Relaxed structures from a DFT study of Sn on Zn's site in MgZnO2 (Pmc21)

They can include metastable forms and reference structures, such as a clean host or a free molecule. Learned potentials proposed many of the starting structures, and made any amorphous part.

A periodic cell (Mg16O32SnZn15), relaxed in HSE06 with forces of up to 0.15 eV/Å left:
64
Lattice="-6.5291 5.614 5.1527 -6.5291 5.614 -5.1527 -6.5291 -5.614 5.1527" pbc="T T T"
Mg -6.578 4.61 -2.567
Mg -9.791 4.672 -2.577
O -8.202 3.722 -1.972
O -4.908 3.759 -1.995
O -9.835 6.534 -1.973
Mg -9.766 0.93 -0.1
Zn -11.432 3.794 -0.075
Mg -6.537 0.965 0.01
Mg -3.275 0.964 0.011
Zn -8.189 3.736 0.009
Zn -4.908 3.735 -0.008
Mg -9.809 6.587 -0.008
Zn -11.434 9.365 0.031
O -11.427 1.869 0.274
O -8.185 1.849 0.592
O -4.906 1.858 0.593
O -6.543 4.641 0.631
O -13.055 4.712 0.604
O -9.812 4.716 0.605
O -11.436 7.48 0.605
O -13.075 10.322 0.605
Mg -9.772 -0.995 2.586
Mg -6.551 -0.941 2.57
Sn -11.455 1.824 2.553
Zn -14.738 1.859 2.582
Zn -8.136 1.865 2.579
Zn -4.911 1.873 2.575
Mg -6.534 4.606 2.585
Mg -13.084 4.705 2.579
Mg -9.783 4.708 2.58
Zn -14.69 7.483 2.576
Zn -11.436 7.482 2.588
O -4.908 -1.835 3.097
O -16.312 6.489 3.089
O -8.145 -1.878 3.184
O -6.517 0.919 3.182
O -14.685 3.743 3.166
O -8.185 3.746 3.168
O -4.905 3.74 3.197
O -11.431 3.876 3.234
O -13.071 6.554 3.196
O -9.8 6.557 3.198
O -13.255 0.805 3.325
O -9.651 0.835 3.298
Mg -6.568 -4.682 5.057
Mg -6.532 0.97 5.147
Zn -8.152 -1.878 5.165
Zn -14.696 3.74 5.153
Zn -8.178 3.741 5.155
Zn -11.435 3.764 5.226
Mg -13.11 0.918 5.275
Mg -9.769 0.922 5.26
O -8.154 -3.766 5.746
O -11.438 1.851 5.733
O -9.8 -0.967 5.775
O -14.731 1.879 5.768
O -8.146 1.875 5.757
O -16.325 4.709 5.76
O -13.086 4.709 5.76
O -9.786 4.709 5.765
Mg -9.805 -1.009 7.731
Zn -14.712 1.879 7.737
Zn -11.435 1.87 7.758
O -13.09 0.879 8.246

A periodic cell (Mg16O32SnZn15, charge +2), relaxed in DD-RSH-CAM with forces of up to 0.16 eV/Å left:
64
Lattice="-6.5291 5.614 5.1527 -6.5291 5.614 -5.1527 -6.5291 -5.614 5.1527" pbc="T T T"
Mg -6.549 4.589 -2.594
O -8.175 3.757 -1.985
O -4.898 3.778 -1.99
O -9.797 6.52 -1.96
Mg -9.752 0.916 -0.058
Zn -11.428 3.829 -0.062
Mg -6.527 0.963 0.004
Mg -3.27 0.963 0.004
Zn -8.169 3.741 0
Zn -4.899 3.736 0.006
Mg -13.048 6.571 0.008
Mg -9.807 6.571 0.008
Zn -11.427 9.348 -0.001
O -8.183 1.852 0.592
O -4.899 1.857 0.596
O -13.048 4.687 0.61
O -9.807 4.687 0.61
O -6.539 4.679 0.609
O -11.427 7.475 0.598
O -13.057 10.32 0.608
O -11.428 1.844 0.668
Mg -9.777 -1.025 2.558
Mg -6.537 -0.948 2.571
Mg -3.259 -0.947 2.571
Zn -14.797 1.905 2.551
Sn -11.428 1.864 2.634
Zn -8.058 1.905 2.551
Zn -4.898 1.865 2.58
Mg -6.519 4.649 2.575
Mg -13.115 4.728 2.563
Mg -9.74 4.729 2.563
Zn -14.686 7.493 2.575
Zn -11.427 7.494 2.581
O -4.898 -1.88 3.13
O -11.428 3.741 3.141
O -16.34 6.537 3.142
O -8.151 -1.857 3.168
O -13.039 0.922 3.187
O -9.816 0.922 3.187
O -6.529 0.906 3.193
O -4.899 3.745 3.168
O -14.683 3.752 3.16
O -8.172 3.752 3.159
O -13.06 6.55 3.192
O -9.795 6.551 3.192
Mg -6.574 -4.698 5.095
Zn -8.157 -1.873 5.152
Mg -13.1 0.921 5.238
Mg -9.755 0.921 5.238
Zn -14.696 3.742 5.154
Zn -8.159 3.742 5.154
Zn -11.428 3.797 5.267
O -11.427 1.861 5.612
O -8.143 -3.762 5.745
O -14.703 1.86 5.738
O -8.152 1.86 5.738
O -9.787 -0.935 5.761
O -16.327 4.706 5.76
O -13.066 4.703 5.752
O -9.789 4.702 5.752
Mg -9.807 -0.965 7.728
Zn -14.698 1.879 7.728
Zn -11.428 1.863 7.674
O -13.044 0.923 8.295

A periodic cell (Mg16O32SnZn15, charge +1, net moment 1 μB), relaxed in DD-RSH-CAM:
64
Lattice="-6.5291 5.614 5.1527 -6.5291 5.614 -5.1527 -6.5291 -5.614 5.1527" pbc="T T T"
Mg -6.554 4.606 -2.593
O -8.181 3.751 -1.992
O -4.9 3.766 -2.001
O -9.806 6.529 -1.973
Mg -9.758 0.92 -0.072
Zn -11.429 3.808 -0.065
Mg -6.53 0.96 -0.004
Mg -3.271 0.96 -0.004
Zn -8.172 3.741 -0.005
Zn -4.9 3.738 -0.007
Mg -9.806 6.575 -0.007
Zn -11.429 9.356 -0.003
O -11.429 1.853 0.527
O -8.178 1.851 0.578
O -4.9 1.857 0.581
O -13.054 4.7 0.596
O -9.804 4.7 0.596
O -6.537 4.673 0.606
O -11.429 7.477 0.587
O -13.063 10.317 0.599
Mg -9.776 -1.008 2.56
Mg -6.537 -0.942 2.566
Mg -3.263 -0.942 2.565
Zn -14.76 1.886 2.555
Sn -11.428 1.865 2.583
Zn -8.098 1.886 2.555
Zn -4.9 1.869 2.568
Mg -6.524 4.645 2.568
Mg -13.103 4.723 2.557
Mg -9.755 4.723 2.557
Zn -14.69 7.492 2.567
Zn -11.429 7.487 2.572
O -4.9 -1.862 3.12
O -16.329 6.526 3.13
O -8.148 -1.864 3.161
O -13.106 0.889 3.212
O -9.751 0.888 3.212
O -6.523 0.915 3.18
O -4.9 3.748 3.163
O -14.688 3.756 3.152
O -11.429 3.813 3.168
O -8.17 3.756 3.152
O -13.065 6.555 3.184
O -9.793 6.555 3.184
Mg -6.572 -4.694 5.081
Zn -8.158 -1.873 5.147
Mg -6.524 0.961 5.146
Zn -14.692 3.743 5.144
Zn -8.166 3.744 5.144
Mg -13.094 0.924 5.225
Mg -9.765 0.924 5.225
Zn -11.429 3.782 5.229
O -8.152 -3.763 5.731
O -14.707 1.864 5.734
O -11.429 1.857 5.675
O -8.152 1.864 5.734
O -9.792 -0.941 5.759
O -16.324 4.703 5.751
O -13.07 4.705 5.751
O -9.788 4.705 5.751
Mg -9.806 -0.969 7.721
Zn -14.697 1.878 7.72
Zn -11.429 1.867 7.698
O -13.058 0.912 8.283

A periodic cell (Mg16O32SnZn15), relaxed in HSE06:
64
Lattice="-6.5291 5.614 5.1527 -6.5291 5.614 -5.1527 -6.5291 -5.614 5.1527" pbc="T T T"
Mg -6.555 4.656 -2.536
O -8.182 3.754 -1.966
O -4.908 3.763 -1.994
O -9.789 6.547 -1.969
O -11.436 1.865 -0.259
Mg -9.762 0.914 -0.165
Zn -11.436 3.795 -0.12
Mg -6.544 0.973 0.018
Mg -3.271 0.972 0.018
Zn -8.214 3.728 0.02
Zn -4.908 3.724 -0.009
Mg -13.058 6.565 0.001
Mg -9.815 6.566 0
Zn -11.436 9.377 0.037
O -8.211 1.838 0.607
O -4.907 1.854 0.616
O -6.552 4.618 0.603
O -13.039 4.697 0.634
O -9.834 4.697 0.635
O -11.437 7.484 0.59
O -13.068 10.34 0.63
Mg -6.573 -0.92 2.548
Mg -3.242 -0.92 2.549
Sn -11.436 1.84 2.482
Mg -9.789 -0.958 2.617
Zn -14.686 1.851 2.599
Zn -8.187 1.851 2.599
Zn -4.908 1.854 2.598
Mg -6.554 4.566 2.557
Mg -13.068 4.69 2.616
Mg -9.805 4.69 2.617
Zn -14.644 7.503 2.568
Zn -11.437 7.498 2.573
O -4.908 -1.728 3.035
O -16.212 6.441 3.011
O -8.161 -1.86 3.187
O -6.555 0.933 3.185
O -14.67 3.722 3.17
O -8.202 3.723 3.17
O -4.907 3.734 3.2
O -13.04 6.551 3.206
O -9.833 6.551 3.205
O -11.437 3.771 3.3
O -13.099 0.889 3.378
O -9.773 0.889 3.379
Mg -6.582 -4.699 4.988
Zn -8.131 -1.886 5.173
Zn -14.716 3.746 5.155
Zn -8.158 3.747 5.155
Zn -11.437 3.737 5.325
Mg -13.081 0.934 5.375
Mg -9.791 0.934 5.376
O -14.749 1.882 5.749
O -8.125 1.883 5.749
O -13.105 4.716 5.742
O -9.769 4.716 5.742
O -8.133 -3.776 5.759
O -9.793 -0.996 5.757
O -16.334 4.726 5.783
O -11.436 1.858 5.863
Mg -9.79 -1.048 7.711
Zn -14.758 1.89 7.721
Zn -11.437 1.872 7.928
O -13.19 0.827 8.164

A periodic cell (Mg16O32SnZn15), relaxed in DD-RSH-CAM with forces of up to 0.20 eV/Å left:
64
Lattice="-6.5291 5.614 5.1527 -6.5291 5.614 -5.1527 -6.5291 -5.614 5.1527" pbc="T T T"
Mg -6.55 4.666 -2.539
O -8.175 3.761 -1.974
O -4.908 3.767 -1.996
O -9.786 6.547 -1.964
O -11.437 1.863 -0.31
Mg -9.773 0.916 -0.164
Zn -11.437 3.786 -0.129
Mg -6.544 0.961 0.015
Mg -3.271 0.961 0.015
Zn -8.21 3.727 0.017
Zn -4.908 3.724 -0.004
Mg -13.057 6.561 0.002
Mg -9.816 6.56 0.002
Zn -11.437 9.378 0.031
O -8.209 1.833 0.6
O -4.907 1.845 0.61
O -6.552 4.62 0.611
O -13.04 4.695 0.632
O -9.833 4.695 0.633
O -11.436 7.481 0.586
O -13.069 10.339 0.63
Sn -11.437 1.846 2.519
Mg -9.794 -0.949 2.613
Mg -6.572 -0.915 2.553
Mg -3.243 -0.915 2.553
Zn -14.686 1.852 2.599
Zn -8.188 1.852 2.599
Zn -4.908 1.852 2.597
Mg -6.556 4.582 2.56
Mg -13.067 4.689 2.613
Mg -9.807 4.688 2.613
Zn -14.642 7.5 2.568
Zn -11.436 7.494 2.573
O -4.908 -1.721 3.025
O -16.205 6.443 3.02
O -8.168 -1.853 3.179
O -6.559 0.933 3.189
O -14.671 3.725 3.167
O -8.202 3.726 3.167
O -4.907 3.737 3.189
O -13.038 6.545 3.206
O -9.835 6.544 3.206
O -11.437 3.756 3.312
O -13.073 0.903 3.381
O -9.799 0.901 3.381
Mg -6.57 -4.698 4.99
Zn -8.134 -1.887 5.17
Zn -14.714 3.745 5.158
Zn -8.159 3.746 5.157
Zn -11.436 3.743 5.342
Mg -13.083 0.928 5.376
Mg -9.79 0.929 5.376
O -14.749 1.876 5.747
O -8.124 1.875 5.746
O -8.136 -3.781 5.752
O -9.793 -0.993 5.762
O -16.333 4.725 5.781
O -13.106 4.716 5.753
O -9.767 4.716 5.754
O -11.437 1.853 5.864
Mg -9.788 -1.032 7.711
Zn -14.76 1.886 7.722
Zn -11.435 1.868 7.939
O -13.196 0.83 8.172
